Compound  Case  Method  Remark  Result
clean InN(10-10)  reaction In(CH3)3(g) → In(CH3)2* + CH3* (dissociative adsorption; In(CH3)2 goes to the N atom and CH3 to the In atom) at two top atoms that face each other across a trough (bare In and bare N), 1.61 nm² cell  HSE06-D3(BJ)//r²SCAN+rVV10  not checked against measurements  E_ads of the unreacted molecule (negative = bound) -2.10 eV; reaction energy with the separated reactants as the zero of energy, to the product -2.34 eV
anatase TiO2(001) surface hydroxylated with 4.7 singly coordinated (terminal) OH per nm²  reaction OH* + HCOOH → O2CH* + H2O (surface group's replacement), in-plane supercell area 1.28 nm²  rev-vdW-DF2//r²SCAN+rVV10  not checked against measurements  E_ads of the unreacted molecule (negative = bound) -0.80 eV; energy change on going from the separated reactants to the separated products 0.10 eV; E_rxn with the gaseous product still adsorbed, relative to the separated reactants -0.43 eV; desorption energy of the gas-phase product 0.53 eV